Calculated properties

Compound & Theory & Remark & Migration barrier of the pair of substitutional Al and a vacancy on Cu sites (along [1-10]) [eV] & Migration barrier of the pair of substitutional Al and a vacancy on Cu sites (along [11-1]) [eV] & Migration barrier of the Al interstitial or interstitialcy (along [1-10]) [eV] & Migration barrier of the Al interstitial or interstitialcy (along [11-1]) [eV] \\
\hline
Al diffusion along the Σ3 (112)[1-10] symmetric tilt grain boundary in fcc Cu & RPBE & the same calculation in r2SCAN missed its lab check & 0.36 & 0.59 & 0.46 & 0.48 \\